{"formula": "cubic Li2PdAl", "sg": "F-43m", "case": "(110) facet, 4.3 Å thick layer", "xc": "PBE", "remark": "doubtful", "DOS within ~0.2 eV of EF [states/eV per atom]": 0.396}
{"formula": "orthorhombic WMo", "sg": "Cmmm", "case": "(010) facet, 6.7 Å thick layer", "xc": "PBEsol", "DOS within ~0.2 eV of EF [states/eV per atom]": 0.885}
{"formula": "B19 WIr", "case": "(100) facet, 4.4 Å thick layer", "xc": "r²SCAN", "DOS within ~0.2 eV of EF [states/eV per atom]": 0.835}
{"formula": "trigonal Ge2SiC", "sg": "P3m1", "case": "(11-20) facet, 5.3 Å thick layer", "xc": "r²SCAN", "DOS within ~0.2 eV of EF [states/eV per atom]": 0.556}
{"formula": "RuB2", "case": "(100)-oriented film, thickness ≈ 7 Å, Ir substituted for the outermost Ru", "xc": "PBEsol", "DOS within ~0.2 eV of EF [states/eV per atom]": 0.310}
{"formula": "orthorhombic Ni2AlAs", "sg": "Pmc21", "case": "(010) facet, 11.4 Å thick layer", "xc": "PBE", "DOS within ~0.2 eV of EF [states/eV per atom]": 0.512}
{"formula": "monoclinic TaNbS4", "sg": "Cm", "case": "2D form, 2 layers thick", "xc": "PW91", "DOS within ~0.2 eV of EF [states/eV per atom]": 0.751}
{"formula": "rhombohedral HfZrCN", "sg": "R3m", "xc": "PBE", "DOS within ~0.2 eV of EF [states/eV per atom]": 0.248, "average band velocity magnitude at EF [10⁵ m/s]": 8.360}
{"formula": "tetragonal La2Sb", "sg": "I4/mmm", "case": "(100) facet, 6.9 Å thick layer", "xc": "PBEsol", "DOS within ~0.2 eV of EF [states/eV per atom]": 1.510}
{"formula": "B2 CoFe", "sg": "Pm-3m", "case": "(110) surface, 6.0 Å film", "xc": "PBE", "remark": "doubtful", "DOS within ~0.2 eV of EF [states/eV per atom]": 0.802}
{"formula": "monoclinic W3Ge2Si4", "sg": "C2/m", "case": "(100) facet, 12.0 Å thick layer", "xc": "PBE", "DOS within ~0.2 eV of EF [states/eV per atom]": 0.661}
{"formula": "rhombohedral PtTe", "sg": "R-3m", "case": "2D form, 1-layer-thick film", "xc": "r²SCAN", "DOS within ~0.2 eV of EF [states/eV per atom]": 0.549}
{"formula": "eta-Hf3N2", "case": "(11-20) facet, 8.0 Å thick layer", "xc": "PBEsol", "DOS within ~0.2 eV of EF [states/eV per atom]": 0.598}
{"formula": "rhombohedral Ti2Te2P", "sg": "R-3m", "case": "2D form, 2 layers thick", "xc": "LDA", "DOS within ~0.2 eV of EF [states/eV per atom]": 0.499}
{"formula": "monoclinic NbSnS4", "sg": "P2/m", "case": "2D form, 2 layers thick", "xc": "PBE+D3(BJ)", "DOS within ~0.2 eV of EF [states/eV per atom]": 0.434}
{"formula": "NaHg", "sg": "Cmcm", "case": "(001) surface, 10.7 Å film", "xc": "PBEsol", "DOS within ~0.2 eV of EF [states/eV per atom]": 0.366}
{"formula": "orthorhombic ZrTiSi2", "sg": "Pmn21", "case": "(100) facet, 3.7 Å thick layer", "xc": "optB88-vdW", "DOS within ~0.2 eV of EF [states/eV per atom]": 0.778}
{"formula": "FeB-type TiSi", "sg": "Pnma", "case": "(010) surface, 5.5 Å film", "xc": "PBE", "DOS within ~0.2 eV of EF [states/eV per atom]": 0.606}
{"formula": "WMn", "sg": "Cmm2", "xc": "PBEsol", "DOS within ~0.2 eV of EF [states/eV per atom]": 1.022, "spin polarization around the Fermi energy [%]": 44.61, "largest on-site spin moment [μB]": 1.491}
{"formula": "Pt2Mo-type VNi2", "sg": "Immm", "case": "(001) facet, 18.8 Å thick layer", "xc": "PBE", "DOS within ~0.2 eV of EF [states/eV per atom]": 1.039}
{"formula": "orthorhombic MnVO4", "sg": "Cmmm", "case": "(100) facet, 6.4 Å thick layer", "xc": "PBE", "DOS within ~0.2 eV of EF [states/eV per atom]": 0.274, "largest on-site spin moment [μB]": 2.468}
{"formula": "NaAlSi", "case": "(100)-oriented film, thickness ≈ 8 Å, Tl substituted for the outermost Al", "xc": "r²SCAN+D3(BJ)", "remark": "doubtful", "DOS within ~0.2 eV of EF [states/eV per atom]": 0.329}
{"formula": "hcp Tc", "sg": "P63/mmc", "case": "(10-10) facet, 11.8 Å thick layer", "xc": "PBE", "DOS within ~0.2 eV of EF [states/eV per atom]": 0.950}
{"formula": "CuCrSe2", "sg": "R3m", "case": "(11-20) surface, 7.4 Å film", "xc": "r²SCAN", "DOS within ~0.2 eV of EF [states/eV per atom]": 0.180, "spin polarization around the Fermi energy [%]": 100, "largest on-site spin moment [μB]": 3.359}
{"formula": "tetragonal TiHfCN", "sg": "P4/mmm", "case": "(110) facet, 6.7 Å thick layer", "xc": "PBEsol", "DOS within ~0.2 eV of EF [states/eV per atom]": 0.309}
{"formula": "hexagonal TiAl", "sg": "P-6m2", "case": "(11-20) facet, 8.5 Å thick layer", "xc": "PBEsol", "DOS within ~0.2 eV of EF [states/eV per atom]": 0.906}
{"formula": "Ta4NbC5", "case": "(100)-oriented film, ~9 Å thick ({211} of the parent cubic lattice)", "xc": "r²SCAN", "DOS within ~0.2 eV of EF [states/eV per atom]": 0.256}
{"formula": "orthorhombic TiFe3Co2", "sg": "Cmmm", "case": "(100) facet, 6.0 Å thick layer", "xc": "AM05", "remark": "doubtful", "DOS within ~0.2 eV of EF [states/eV per atom]": 0.922, "spin polarization around the Fermi energy [%]": -54.13, "largest on-site spin moment [μB]": 2.563}
{"formula": "tetragonal InBi", "sg": "P4/nmm", "case": "(001) facet, 5.0 Å thick layer", "xc": "LDA", "DOS within ~0.2 eV of EF [states/eV per atom]": 0.386}
{"formula": "orthorhombic HfW2TiO8", "sg": "Cmmm", "case": "(010) facet, 3.4 Å thick layer", "xc": "PBE", "DOS within ~0.2 eV of EF [states/eV per atom]": 0.617}
{"formula": "trigonal SnSTe", "sg": "P3m1", "case": "2D form, 4 layers thick", "xc": "r²SCAN+D3(BJ)", "DOS within ~0.2 eV of EF [states/eV per atom]": 0.237}
{"formula": "tetragonal NbMoCr2N2", "sg": "P4mm", "xc": "LDA", "DOS within ~0.2 eV of EF [states/eV per atom]": 0.433}